Simulation summary

With WC, we obtain for Rh3Si2 (P-3m1) (-2% biaxial strain in the (0001) plane) a density of states within about 0.2 eV of the Fermi level of 0.248 states/eV per atom.
With PET-OMat-S (machine-learned potential), we obtain for orthorhombic MnFeCo$_3$Ni$_3$ (#47) a shear modulus (Hill average) of 81.38 GPa and a Young's modulus (Hill average) of 209.4 GPa.
Calculations on trigonal Si$_2$GeSn (#156) (+1.6% [11$\bar{2}$0] uniaxial strain) with PET-MAD-S 1.6 (machine-learned potential) yield an energy relative to the unstrained cell of 1.679 meV/atom and a uniaxial stress, positive in tension of 1.466 GPa.
Calculations on rhombohedral Ni$_4$GeSi$_3$ (#146) with PBE yield a lowest optical phonon at the zone centre (negative if imaginary) of 102.9 cm⁻¹.